| Compound | Symmetry | Functional | Theoretical band gap [eV] |
|---|---|---|---|
| Al1 Ce1 Pt1 | Pnma | DFT-r2SCAN | 0.00 |
| RbLiBeF4 | Pna21 | DD-RSH-CAM with spin-orbit coupling | 13.98 |
| N2 Ti1 Zn1 | P3m1 | an optimally tuned hybrid with spin-orbit coupling | 1.80 |
| H7 Ir1 K1 Tl1 | Cm | DFT-HSE06 | 3.55 |
| Ag1 Cu4 Lu1 S4 | P2_1/c | DFT-HSE06 | 1.77 |
| Ca4 Co1 O5 | I4/m | r²SCAN+U+rVV10 | 3.20 |
| Au2 Cs4 O1 | C2/m | DFT-HSE06 | 1.69 |
| Cu2 Mg1 S2 | P-3m1 | DD-r²SCANH with spin-orbit coupling | 2.40 |
| Br1 F1 Hg4 O2 | P-1 | DD-r²SCANH with spin-orbit coupling | 2.73 |
| trolleite (Al4(PO4)3(OH)3) | - | DD-r²SCANH | 10.21 |
| B4 F13 Li1 | P1 | DFT-r2SCAN | 9.38 |
| C8 Cs1 P1 | C2/m | r²SCAN+rVV10 | 0.33 |
| B1 F3 H4 Mg2 | R-3 | r²SCAN+rVV10 | 4.55 |
| Ba1 Cs1 S6 Ta2 | P-6 | DFT-HSE06 | 0.30 |
| Mg2ScO2(BO3) | P2/m | DFT-PBE | 3.38 |
| Co2 La2 O5 | Ima2 | DFT-HSE06 | 3.36 |